According to ωB97M-V/SMD//B3LYP-D4, the cleavage of the Si-N bond in Si(NH2)2(OH)-NHSiH3 (a Si3N4 model cluster) by aqueous F⁻ (with 1 more explicit water and 1 M etchant, adduct-forming associative path) (remark: this method missed its lab check; with so few waters the separated reactants lie too high, so the etchant seems too reactive) has an electronic energy of the reactant complex relative to the isolated reactants of -52.1 kJ/mol, an electronic energy of transition state 1 (silicon–fluorine bond formation) referenced to the infinitely separated reactants of -29.0 kJ/mol, a relative electronic energy of the first intermediate (adduct, separated reactants = 0) of -54.2 kJ/mol, an electronic energy of the second transition state (hydrogen transfer) with respect to the isolated reactants of -1.6 kJ/mol, an electronic energy of the second intermediate (adduct) relative to the isolated reactants of -8.1 kJ/mol and an electronic energy of TS3 (Si–N bond cleavage and H transfer) relative to separated reactants of -5.6 kJ/mol.
According to ωB97M-V/SMD//B3LYP-D4, the aqueous cleavage of the Sn-O bond of Sn(CH3)2(OH)-OSn(OH)2CH3 (a cluster model of a tin-oxo resist) by acid hydrolysis with H3O⁺ (3 extra explicit H2O, [etchant] = 1 M, hydrolysis pathway) (remark: this method missed its lab check; includes the metal's uptake of water; the metal may hold too few waters; forms with a further bridge, which can be much lower, were left out) has an electronic energy of the reactant complex relative to the isolated reactants of -106.9 kJ/mol and a relative electronic energy of the product complex (separated reactants set to zero) of -100.6 kJ/mol.
According to ωB97M-V/SMD//B3LYP-D4, the Si-Cl cleavage reaction between the HF2⁻ anion and halogen-etched silicon in aqueous media (cluster model: Si(SiH3)3-Cl) (with 1 more explicit water and 1 M etchant, adduct-forming associative path) (remark: this method missed its lab check; with so few waters the separated reactants lie too high, so the etchant seems too reactive) has an electronic energy of the reactant complex relative to the isolated reactants of -37.9 kJ/mol, an electronic energy of transition state 1 (silicon–fluorine bond formation) referenced to the infinitely separated reactants of -42.2 kJ/mol, an electronic energy of the intermediate adduct with respect to the isolated reactants of -78.0 kJ/mol and a relative electronic energy of the product complex (separated reactants set to zero) of -85.3 kJ/mol.
According to ωB97M-V/SMD//B3LYP-D4, the reaction of H3PO4 with TaO(OH)2–OTaO(OH)2 (model compound for Ta2O5) that cleaves the Ta–O linkage in aqueous solution (without additional explicit water molecules, etchant 1 mol L⁻¹, route in which the metal binds the incoming group first) (remark: this method missed its lab check; includes the metal's uptake of water; the metal may hold too few waters; forms with a further bridge, which can be much lower, were left out) has an electronic energy of the reactant complex relative to the isolated reactants of -68.2 kJ/mol, an electronic energy of transition state 1 (tantalum–oxygen bond formation) referenced to the infinitely separated reactants of -62.3 kJ/mol, a relative electronic energy of IM1 with the bond uncleaved and a new non-water group on the metal center (separated reactants as zero) of -116.7 kJ/mol, an Eel(TS2, Ta–O forming) − Eel(separated reactants) of -94.5 kJ/mol, a ΔEel of INT2 vs. separated reactants (scissile bond intact, new non-aqua ligand on the metal) of -139.6 kJ/mol and an electronic energy of the third saddle point (Ta-O breaking) relative to the separated-reactant limit of -79.4 kJ/mol.